DFT results

Q: What does r2SCAN+rVV10//rev-vdW-DF2 give for MoO2F2* on C2H5-precovered Mo(110), 3.6 C2H5 nm⁻² (1.12 nm² cell) (remark: the same calculation in rev-vdW-DF2 missed its lab check on clean surfaces; it may split as it lands)?
A: The adsorption energy relative to that on the clean surface (positive = destabilized) is 0.09 eV.